crystal, symmetry, method, elastic constant (C11) [GPa], elastic constant (C12) [GPa], elastic constant (C13) [GPa], elastic constant (C33) [GPa], elastic constant (C44) [GPa], elastic constant (C14) [GPa]
Cs3Lu2Cl9, R-3c, r²SCAN+rVV10, 34.2, 12.4, 9.5, 32.6, 7.8, 0.2